According to HISS, the (010) surface of Sc2V2O7 in C2/m (13.3 Å film) (remark: doubtful) has an E_vac − E_CBM of 2.24 eV. At the LDA level, a neutral Al interstitial in Ga6AlAsSb6 in Imm2 (28-atom cell) shows a computed HOMO-LUMO gap of 0.000 eV. According to GGA-PBEsol, a neutral native N interstitial in Ti2CrCN2 in Immm, #71 (30-atom cell, from the pure elements) has a ΔE_f of 3.17 eV. According to PET-MAD-S 1.6 (machine-learned potential), HfTi3C2As2 in P3m1, #156 has a K_0 of 159 GPa. At the mBEEF level, Zr-site W in ZrNi2Si2 in P4/nmm, #129 (1 in 8) (remark: doubtful: it includes the strain energy of another functional's geometry) shows a ΔE_sub of 3.65 eV. At the r²SCAN level, Tl2SeCl2Br4 in I4/m, #87 (remark: doubtful) shows a harmonic average of the effective mass of holes over crystal directions of 1.073 mₑ. According to HSE, In3Al4As7 in Cm, #8 has a computed largest energy gap near the Fermi level of 1.464 eV and a computed HOMO-LUMO gap of 1.464 eV. At the GGA-PBEsol level, a neutral H interstitial in Y2MnSnO6 in R3 (40-atom cell) (remark: doubtful) shows a computed largest energy gap near the Fermi level of 0.406 eV. According to GGA-PBEsol, Ti-site W (next to 4 Ru and 4 Ti) in Ti3Ru in Fm-3m, #225 (1 in 24) (remark: doubtful: the cells may be in different spin or electronic states, so their differences needn't come from the stated change) has a ΔE_sub of 0.14 eV. At the r²SCAN+D3(BJ) level, Te-site Br (site 4 of 4) in In5Ga3Te4Se4 in Pm, #6 (1 in 8) shows a lattice parameter a of 7.100 Å, a lattice parameter b of 4.076 Å, a unit-cell parameter c of 17.29 Å, a mean dopant–neighbour distance over the 3 closest atoms of 2.767 Å and a per-atom volume change ΔV/V_0 of -0.278 %. At the HSE level, neutral antisite Sc on the Ir sublattice in Sc2IrCu in Fm-3m, #225 (32-atom cell, from the pure elements) (remark: doubtful: it includes the strain energy of another functional's geometry) shows a ΔE_f of 3.88 eV. At the GGA-PBEsol level, Sr2CaZn9 in C2/m, #12 (remark: doubtful: it relaxed to a cell whose proportions differ from the given one's by over 8%) shows a heat of formation of -0.18 eV per atom.